- C$_{15}$H$_{13}$ClN$_{2}$OS (P$\bar{1}$): r2SCAN+rVV10 electrons per atom (filled shells, C 2p) 2.7, band centre from the valence band top (filled shells, C 2p) -5.15 eV, electrons per atom (filled shells, H 1s) 0.7, band centre from the valence band top (filled shells, H 1s) -5.98 eV, electrons per atom (filled shells, O 2p) 4.1, band centre from the valence band top (filled shells, O 2p) -4.96 eV
- TaSnF$_{7}$ (P2$_{1}$/m): r²SCAN electrons per atom (filled shells, Sn 5s) 1.8, band centre from the valence band top (filled shells, Sn 5s) -2.30 eV, electrons per atom (filled shells, Sn 5p) 0.7, band centre from the valence band top (filled shells, Sn 5p) -3.92 eV, electrons per atom (filled shells, Ta 5d) 2.0, band centre from the valence band top (filled shells, Ta 5d) -5.19 eV
- C17H19NO2 (P21): r2SCAN+rVV10 electrons per atom (filled shells, N 2p) 3.6, band centre from the valence band top (filled shells, N 2p) -6.06 eV
- Cs3Cd2Cl4F3 (Imm2): r2SCAN+rVV10 electrons per atom (filled shells, F 2p) 5.8, band centre from the valence band top (filled shells, F 2p) -1.68 eV
- C$_{6}$H$_{3}$OP (Pnma): r2SCAN+rVV10 electrons per atom (filled shells, O 2p) 4.9, band centre from the valence band top (filled shells, O 2p) -2.05 eV
- Mo$_{3}$Fe$_{2}$AgO$_{12}$ (P$\bar{1}$): r2SCAN+U electrons per atom (filled shells, Ag 4d) 9.9, band centre from the valence band top (filled shells, Ag 4d) -2.38 eV, electrons per atom (filled shells, Fe 3d) 5.8, band centre from the valence band top (filled shells, Fe 3d) -5.50 eV, electrons per atom (filled shells, Mo 4d) 3.4, band centre from the valence band top (filled shells, Mo 4d) -5.84 eV
- dhcp FeH (P63/mmc): r²SCAN electrons per atom (filled shells, Fe 3d) 6.8, band centre from the Fermi level (filled shells, Fe 3d) -2.93 eV, electrons per atom (filled shells, H 1s) 1.2, band centre from the Fermi level (filled shells, H 1s) -8.12 eV
- AlMn$_{5}$Sc$_{2}$B$_{2}$ (P4/mbm): r²SCAN electrons per atom (filled shells, Sc 3d) 1.9, band centre from the Fermi level (filled shells, Sc 3d) -2.16 eV, electrons per atom (filled shells, Mn 3d) 5.8, band centre from the Fermi level (filled shells, Mn 3d) -2.57 eV, electrons per atom (filled shells, Al 3p) 2.7, band centre from the Fermi level (filled shells, Al 3p) -3.07 eV
- Rh$_{2}$InLi$_{3}$O$_{6}$ (C2/m): r²SCAN electrons per atom (filled shells, O 2p) 5.0, band centre from the valence band top (filled shells, O 2p) -3.90 eV
- Cs3NaIrO4 (C2/c): r²SCAN electrons per atom (filled shells, Cs 5p) 5.9, band centre from the valence band top (filled shells, Cs 5p) -8.91 eV, electrons per atom (filled shells, Ir 5d) 6.7, band centre from the valence band top (filled shells, Ir 5d) -3.70 eV, electrons per atom (filled shells, O 2p) 5.1, band centre from the valence band top (filled shells, O 2p) -2.85 eV
- ScRb$_{6}$S$_{4}$ (P6$_{3}$mc): r2SCAN+rVV10 electrons per atom (filled shells, Rb 4p) 6.0, band centre from the Fermi level (filled shells, Rb 4p) -13.64 eV, electrons per atom (filled shells, Sc 3d) 1.7, electrons per atom (filled shells, S 3p) 5.2, band centre from the Fermi level (filled shells, S 3p) -3.97 eV
- Sn$_{3}$ZnTi$_{5}$ (P6$_{3}$/mcm): r²SCAN electrons per atom (filled shells, Ti 3d) 3.0, band centre from the Fermi level (filled shells, Ti 3d) -1.41 eV, electrons per atom (filled shells, Zn 3d) 9.9, band centre from the Fermi level (filled shells, Zn 3d) -7.40 eV, electrons per atom (filled shells, Sn 5s) 1.4, band centre from the Fermi level (filled shells, Sn 5s) -7.95 eV
- Al$_{2}$BaGe$_{2}$ (I4/mmm): r²SCAN electrons per atom (filled shells, Ba 5p) 5.9, band centre from the Fermi level (filled shells, Ba 5p) -13.89 eV, electrons per atom (filled shells, Al 3p) 2.2, band centre from the Fermi level (filled shells, Al 3p) -3.79 eV, electrons per atom (filled shells, Ge 4s) 1.5, band centre from the Fermi level (filled shells, Ge 4s) -8.27 eV
- RuLaGe$_{2}$Si (I4mm): r²SCAN electrons per atom (filled shells, Ge 4s) 1.4, band centre from the Fermi level (filled shells, Ge 4s) -8.55 eV, electrons per atom (filled shells, Ge 4p) 2.6, band centre from the Fermi level (filled shells, Ge 4p) -3.31 eV, electrons per atom (filled shells, Si 3p) 2.6, band centre from the Fermi level (filled shells, Si 3p) -3.19 eV
- RuK$_{4}$H$_{6}$ (R$\bar{3}$c): r²SCAN electrons per atom (filled shells, K 3p) 6.0, band centre from the valence band top (filled shells, K 3p) -14.73 eV, electrons per atom (filled shells, Ru 4d) 7.7, band centre from the valence band top (filled shells, Ru 4d) -0.90 eV, electrons per atom (filled shells, H 1s) 1.4, band centre from the valence band top (filled shells, H 1s) -3.05 eV
- Sr3LaMn4O12 (P-42m): r2SCAN+U electrons per atom (filled shells, La 5d) 1.1, band centre from the Fermi level (filled shells, La 5d) -3.45 eV, electrons per atom (filled shells, La 4f) 0.2, band centre from the Fermi level (filled shells, La 4f) -2.46 eV, electrons per atom (filled shells, Mn 3d) 4.8, band centre from the Fermi level (filled shells, Mn 3d) -4.51 eV
- Ba5Pd2Ga (I4/mcm): r²SCAN electrons per atom (filled shells, Ba 5p) 6.0, band centre from the Fermi level (filled shells, Ba 5p) -14.35 eV, electrons per atom (filled shells, Pd 4d) 9.7, band centre from the Fermi level (filled shells, Pd 4d) -2.85 eV, electrons per atom (filled shells, Ga 4s) 1.7, band centre from the Fermi level (filled shells, Ga 4s) -5.44 eV
- La$_{8}$P$_{3}$NSe$_{4}$ (R$\bar{3}$m): r2SCAN+rVV10 electrons per atom (filled shells, La 5d) 1.9, band centre from the Fermi level (filled shells, La 5d) -2.85 eV, electrons per atom (filled shells, La 4f) 0.2, band centre from the Fermi level (filled shells, La 4f) -2.40 eV, electrons per atom (filled shells, P 3p) 3.7, band centre from the Fermi level (filled shells, P 3p) -2.59 eV
- Sc$_{6}$BiSe$_{3}$S$_{2}$ (C2/m): r²SCAN electrons per atom (filled shells, Se 4p) 4.8, band centre from the Fermi level (filled shells, Se 4p) -4.91 eV, electrons per atom (filled shells, S 3p) 4.7, band centre from the Fermi level (filled shells, S 3p) -5.82 eV
- GaYb (Pm$\bar{3}$m): r²SCAN electrons per atom (filled shells, Ga 4p) 2.0, band centre from the Fermi level (filled shells, Ga 4p) -1.84 eV
- C$_{16}$H$_{14}$Ag$_{4}$I$_{5}$N (Pc): r2SCAN+rVV10 electrons per atom (filled shells, H 1s) 0.7, band centre from the valence band top (filled shells, H 1s) -6.48 eV, electrons per atom (filled shells, I 5p) 5.5, band centre from the valence band top (filled shells, I 5p) -1.91 eV
- Pd$_{4}$ScCa$_{3}$ (P4/mmm): r²SCAN electrons per atom (filled shells, Sc 3d) 1.7, band centre from the Fermi level (filled shells, Sc 3d) -2.45 eV, electrons per atom (filled shells, Pd 4d) 9.6, band centre from the Fermi level (filled shells, Pd 4d) -2.99 eV
- HfIr2Pd (P4/mmm): r²SCAN electrons per atom (filled shells, Hf 5d) 3.0, band centre from the Fermi level (filled shells, Hf 5d) -3.35 eV, electrons per atom (filled shells, Ir 5d) 7.9, band centre from the Fermi level (filled shells, Ir 5d) -2.96 eV, electrons per atom (filled shells, Pd 4d) 9.1, band centre from the Fermi level (filled shells, Pd 4d) -3.86 eV
- CsTl2LaF6 (R3): r²SCAN electrons per atom (filled shells, Cs 5p) 5.9, band centre from the valence band top (filled shells, Cs 5p) -5.73 eV, electrons per atom (filled shells, Tl 6s) 1.9, band centre from the valence band top (filled shells, Tl 6s) -1.99 eV, electrons per atom (filled shells, Tl 6p) 0.4, band centre from the valence band top (filled shells, Tl 6p) -2.40 eV
- Ir2VIn (P4/mmm): r²SCAN electrons per atom (filled shells, In 5p) 2.3, band centre from the Fermi level (filled shells, In 5p) -4.73 eV
- U$_{2}$La$_{2}$Se$_{9}$ (Pmma): r2SCAN+rVV10 electrons per atom (filled shells, La 5d) 1.8, electrons per atom (filled shells, La 4f) 0.2, band centre from the Fermi level (filled shells, La 4f) -1.86 eV, electrons per atom (filled shells, U 6d) 2.5, electrons per atom (filled shells, U 5f) 2.8, band centre from the Fermi level (filled shells, U 5f) -0.95 eV
- ZrMoGe (Pnma): r²SCAN electrons per atom (filled shells, Ge 4p) 3.0, band centre from the Fermi level (filled shells, Ge 4p) -3.60 eV
- FeCrB (Ima2): r²SCAN electrons per atom (filled shells, Cr 3d) 5.1, band centre from the Fermi level (filled shells, Cr 3d) -2.74 eV, electrons per atom (filled shells, Fe 3d) 6.8, band centre from the Fermi level (filled shells, Fe 3d) -2.79 eV, electrons per atom (filled shells, B 2p) 2.7, band centre from the Fermi level (filled shells, B 2p) -4.80 eV
- Mn2O(PO4) (Pnma): r2SCAN+U electrons per atom (filled shells, Mn 3d) 5.0, band centre from the valence band top (filled shells, Mn 3d) -3.35 eV, electrons per atom (filled shells, P 3p) 1.0, band centre from the valence band top (filled shells, P 3p) -6.69 eV, electrons per atom (filled shells, O 2p) 5.1, band centre from the valence band top (filled shells, O 2p) -4.35 eV
- C$_{18}$H$_{24}$I$_{2}$ (P$\bar{1}$): r2SCAN+rVV10 electrons per atom (filled shells, C 2p) 3.1, electrons per atom (filled shells, H 1s) 0.7, band centre from the valence band top (filled shells, H 1s) -4.80 eV, electrons per atom (filled shells, I 5p) 5.1, band centre from the valence band top (filled shells, I 5p) -0.90 eV
- Ra$_{3}$Si$_{2}$B$_{6}$O$_{16}$ (P$\bar{1}$): r²SCAN electrons per atom (filled shells, Si 3p) 1.0, band centre from the valence band top (filled shells, Si 3p) -5.18 eV, electrons per atom (filled shells, B 2p) 1.1, band centre from the valence band top (filled shells, B 2p) -5.45 eV, electrons per atom (filled shells, O 2p) 5.1, band centre from the valence band top (filled shells, O 2p) -3.06 eV
- Ti2CrGa (P4/mmm): r²SCAN electrons per atom (filled shells, Ga 4p) 2.6, band centre from the Fermi level (filled shells, Ga 4p) -2.71 eV